{"formula": "Sn₄PbSe₅", "sg": "I4/m", "xc": "PET-OMat-S (machine-learned potential)", "lowest optical phonon at the zone centre (negative if imaginary) [cm⁻¹]": -39.10}
{"formula": "Sc₂TiP₃", "sg": "P-3m1", "xc": "MACE-MPA-0 (machine-learned potential)", "lowest optical phonon at the zone centre (negative if imaginary) [cm⁻¹]": 140.7}
{"formula": "Mg3Ga2O6", "sg": "R3m", "xc": "SevenNet-l3i5 (machine-learned potential)", "lowest optical phonon at the zone centre (negative if imaginary) [cm⁻¹]": 62.98}
{"formula": "IrAgZnGa", "sg": "F-43m", "xc": "DFT (PBEsol)", "lowest optical phonon at the zone centre (negative if imaginary) [cm⁻¹]": 108.0}
{"formula": "ZrTaSTe3", "sg": "P3m1", "xc": "rVV10", "lowest optical phonon at the zone centre (negative if imaginary) [cm⁻¹]": 22.76}
{"formula": "Mg₅Lu", "sg": "P4/mmm", "xc": "PET-MAD-S 1.6 (machine-learned potential)", "lowest optical phonon at the zone centre (negative if imaginary) [cm⁻¹]": 91.09}
{"formula": "Sc4GaN5", "sg": "I4/m", "xc": "MACE-MPA-0 (machine-learned potential)", "lowest optical phonon at the zone centre (negative if imaginary) [cm⁻¹]": 79.05}
{"formula": "In₃AlNSb₃", "sg": "P3m1", "xc": "MACE-MPA-0 (machine-learned potential)", "lowest optical phonon at the zone centre (negative if imaginary) [cm⁻¹]": 24.30}
{"formula": "CsPH", "sg": "C2/m", "xc": "PET-MAD-S 1.6 (machine-learned potential)", "lowest optical phonon at the zone centre (negative if imaginary) [cm⁻¹]": 43.55}
{"formula": "MgCl2", "case": "sheet, +1% biaxial strain in its plane", "xc": "DFT-LDA", "lowest optical phonon at the zone centre (negative if imaginary) [cm⁻¹]": 159.3}
{"formula": "Pt3Rh2Al", "sg": "Cmmm", "xc": "DFT (PBEsol)", "lowest optical phonon at the zone centre (negative if imaginary) [cm⁻¹]": 55.94}
{"formula": "Hf₂NbGeO₈", "sg": "Cmmm", "xc": "MACE-MPA-0 (machine-learned potential)", "lowest optical phonon at the zone centre (negative if imaginary) [cm⁻¹]": 68.04}
{"formula": "Ti₂NbMoCo₄Al₄", "sg": "Cm", "xc": "SevenNet-l3i5 (machine-learned potential)", "lowest optical phonon at the zone centre (negative if imaginary) [cm⁻¹]": 62.64}
{"formula": "LaAlGeN₂O₂", "sg": "P3m1", "xc": "DFT (PBEsol)", "lowest optical phonon at the zone centre (negative if imaginary) [cm⁻¹]": -142.6, "mean electronic relative permittivity": 6.833, "long-wavelength refractive index (mean over directions)": 2.614}
{"formula": "SrAlBi₂", "sg": "P4/mmm", "xc": "DFT-LDA", "lowest optical phonon at the zone centre (negative if imaginary) [cm⁻¹]": -54.48}
{"formula": "Nb2Ni3", "sg": "I4/mmm", "xc": "PET-OMat-S (machine-learned potential)", "lowest optical phonon at the zone centre (negative if imaginary) [cm⁻¹]": 106.5}
{"formula": "InAl2Sb3", "sg": "Imm2", "case": "+0.75% shear strain between [010] and [100]", "xc": "r2SCAN meta-GGA", "lowest optical phonon at the zone centre (negative if imaginary) [cm⁻¹]": 52.55}
{"formula": "SnCd4S2Te3", "sg": "I4mm", "xc": "PET-OMAD-S (machine-learned potential)", "lowest optical phonon at the zone centre (negative if imaginary) [cm⁻¹]": -88.15}
{"formula": "V₃AlN₂", "sg": "P6₃/mmc", "xc": "DFT (PBEsol)", "lowest optical phonon at the zone centre (negative if imaginary) [cm⁻¹]": 74.03}
{"formula": "WGa₈", "sg": "I4/mmm", "xc": "MACE-MPA-0 (machine-learned potential)", "lowest optical phonon at the zone centre (negative if imaginary) [cm⁻¹]": -55.81}
{"formula": "SrCaHf₂O₆", "sg": "I-42m", "xc": "MACE-MPA-0 (machine-learned potential)", "lowest optical phonon at the zone centre (negative if imaginary) [cm⁻¹]": -127.3}
{"formula": "CBr₃F₃Ge", "sg": "C2/m", "xc": "SevenNet-l3i5+D3(BJ) (machine-learned potential)", "lowest optical phonon at the zone centre (negative if imaginary) [cm⁻¹]": 10.57}
{"formula": "GaCdBi₂", "sg": "Fm-3m", "xc": "DFT (PBEsol)", "lowest optical phonon at the zone centre (negative if imaginary) [cm⁻¹]": 63.91}
{"formula": "Ba₂PtCoSb₂", "sg": "P-6m2", "xc": "r2SCAN meta-GGA", "remark": "doubtful", "lowest optical phonon at the zone centre (negative if imaginary) [cm⁻¹]": -284.5}
{"formula": "Au₄Ge", "sg": "P4/nbm", "xc": "PET-OMAD-S (machine-learned potential)", "lowest optical phonon at the zone centre (negative if imaginary) [cm⁻¹]": 26.21}
{"formula": "Pb2OSe", "sg": "P4/nmm", "xc": "SevenNet-0 (machine-learned potential)", "lowest optical phonon at the zone centre (negative if imaginary) [cm⁻¹]": -97.73}
{"formula": "C₂H₉N₁₁O₈", "sg": "C2/c", "case": "under 2 GPa", "xc": "PET-OMAD-S+D3(BJ) (machine-learned potential)", "lowest optical phonon at the zone centre (negative if imaginary) [cm⁻¹]": 58.00}
{"formula": "SrCaSb", "sg": "I4/mmm", "xc": "PET-MAD-S 1.6 (machine-learned potential)", "lowest optical phonon at the zone centre (negative if imaginary) [cm⁻¹]": 67.51}
{"formula": "Pt₃CoCu₆Al₂", "sg": "Cm", "xc": "SevenNet-0 (machine-learned potential)", "lowest optical phonon at the zone centre (negative if imaginary) [cm⁻¹]": 57.14}
{"formula": "FeIr2Al4", "sg": "I4/mmm", "xc": "MACE-MPA-0 (machine-learned potential)", "lowest optical phonon at the zone centre (negative if imaginary) [cm⁻¹]": 73.09}
{"formula": "ZnFe2Se4", "sg": "C2/m", "xc": "r2SCAN meta-GGA", "remark": "doubtful: the cell isn't fully relaxed", "lowest optical phonon at the zone centre (negative if imaginary) [cm⁻¹]": -459.7}
{"formula": "Co₂InGe", "sg": "Fm-3m", "xc": "BEEF-vdW", "lowest optical phonon at the zone centre (negative if imaginary) [cm⁻¹]": 152.6}